WTc4CoIr2 [Amm2] | r2SCAN meta-GGA | formation enthalpy: -0.12 eV/atom
hexagonal lithium cadmium borate | r2SCAN meta-GGA | formation enthalpy: -2.15 eV/atom
InGaAsP [R3m] | r2SCAN meta-GGA | formation enthalpy: -0.41 eV/atom
GdHf6NbO16 [P1] | r2SCAN meta-GGA | formation enthalpy: -3.66 eV/atom
Ba2CaH6 [Fm-3m] | r2SCAN meta-GGA | formation enthalpy: -0.46 eV/atom
Li2TiN2 [I4_1/acd] | r2SCAN meta-GGA | formation enthalpy: -1.19 eV/atom
RhPdSi [F-43m] | r2SCAN meta-GGA | formation enthalpy: -0.76 eV/atom
Cs2Na3WAs3Se [P2_1/c] | r2SCAN meta-GGA | formation enthalpy: -0.66 eV/atom
Zn16PdTi15O48 [R3] | r²SCANh | formation enthalpy: -2.58 eV/atom
ZrZnGa2 [P4/mmm] | r2SCAN meta-GGA | formation enthalpy: -0.53 eV/atom
Sr2MgPt2 [Immm] | r2SCAN meta-GGA | formation enthalpy: -0.83 eV/atom
KNi5InN2 [P4/mmm] | r2SCAN meta-GGA | formation enthalpy: -0.06 eV/atom
Ti5ReO12 [P-1] | r²SCAN+U | formation enthalpy: -2.99 eV/atom
Ta12TlGe3C6Se6 [P-62m] | r2SCAN meta-GGA | formation enthalpy: -0.72 eV/atom
CsLa5Al2N2 [P4/mmm] | r2SCAN meta-GGA | formation enthalpy: -0.57 eV/atom
norbergite-type Fe3BO6 | r²SCAN+U | formation enthalpy: -1.95 eV/atom